Task: estimate the r2SCAN molecular dynamics result for the recoil ejection of H from the surface of hydroxylated MgO(111), with 13.1 bridging OH per nm² (single trajectory, topmost H bonded to 1 surface O atom and given 5.644 eV of kinetic energy along the outward normal, 0.91 nm² supercell, T = 0 K).
Answer: sphere-integrated magnetic moment on the H after 1.81 fs 0.00 μB, sphere-integrated magnetic moment on the H after 4.72 fs 0.30 μB, sphere-integrated magnetic moment on the H after 9.66 fs 0.36 μB and sphere-integrated magnetic moment on the H after 16.9 fs 0.38 μB